Q: What does GGA-PBEsol give for the (001) face of orthorhombic BaSr2Pd [Cmcm, No. 63] (15.5 Å film)?
A: The density of states within about 0.2 eV of the Fermi level is 0.721 states/eV per atom.

Q: What does HSE give for the (001) face of tetragonal Mg2Y [I41/amd, No. 141] (6.9 Å film)?
A: The density of states within about 0.2 eV of the Fermi level is 0.602 states/eV per atom.